Calculated properties

| Compound | System | Functional | Remark | Binding energy (positive if bound) relative to 2 separate atoms of interstitial F 4.7 Å into the amorphous SiO2 (Fermi level at mid-gap of monoclinic HfO2) [eV] | Binding energy (positive if bound) relative to 2 separate atoms of interstitial F 4.7 Å into the amorphous SiO2 (Fermi level at the CBM of monoclinic HfO2) [eV] |
|---|---|---|---|---|---|
| missing O atom with 2 F atoms added, near the boundary of monoclinic HfO2(001) on amorphous SiO2 | 6.2 Å into the amorphous SiO2 from interface 1 | r²SCAN | one site in one model; not checked against measurements | 5.35 | 0.77 |